DFT results

| compound | space group | system | functional | remark | net magnetic moment μ [Bohr magnetons per atom] |
|---|---|---|---|---|---|
| CmCl₃ | P6₃/m | - | LDA (VWN) | - | 1.75 |
| HfMnIr₂ | Fm3̄m | - | PBEsol | - | 1.22 |
| WMn₂Ga | Fm3̄m | (110) surface, 6.2 Å thin film | PBEsol | - | 0.67 |
| FeB4 | P63/mmc | (10-10) surface, 7.4 Å film | PBEsol | - | 0.12 |
| MnRh₂Ga | Fm3̄m | (110) surface, 10.6 Å thin film | HSE06 | - | 1.24 |
| FeCoNi6B4 | Amm2 | - | PBEsol | - | 0.20 |
| CrPd₂Au₆ | C2/m | - | PBEsol | not the ground state | 0.42 |
| zircon-type HoAsO₄ | - | (110) surface, 10.0 Å thin film | PBEsol | - | 0.67 |
| MoTlOCl4 | C2 | sheet, 2 layers | rVV10 | - | 0.14 |
| NbFeIrAl | F4̄3m | (110) surface, 8.6 Å thin film | r2SCAN+rVV10 | - | 0.36 |
| RbNa2NiO2 | I4/mmm | (100) surface, 4.6 Å film | PBEsol | - | 0.17 |
| Co₂PtNiCu₄ | P3m1 | (112̄0) surface, 3.8 Å thin film | r2SCAN+rVV10 | - | 0.63 |
| Li₂MnTeO₆ | C2 | (100) surface, 9.5 Å thin film | HSE06 | - | 0.30 |
| VOBr₂ | Immm | nanosheet, N = 3 layers | HSE06+D3(BJ) | - | 0.25 |
| FeBi₂F₈ | C2/m | (110) surface, 11.5 Å thin film | WC | - | 0.36 |
| Y2FeGa6 | - | (111) film, about 15 Å thick (on the ordered crystal's own axes), with Al for the outermost Ga | PBEsol | - | 0.21 |